Within ωB97M(2) with measured sublimation enthalpies and rev-vdW-DF2's formation energy of the solid, the reaction 5 Ti(CH3)2Cp2(g) + 13 SiCl4(g) + 36 H2(g) → Ti5Si3(s) + 10 cyclo[CH(SiH3)CHCHCHCH](g) + 5 C2H4(g) + 52 HCl(g) (remark: the same calculation in ωB97M-V missed its lab check) is found to have a reaction enthalpy ΔH at T = 298 K of 47.65 eV.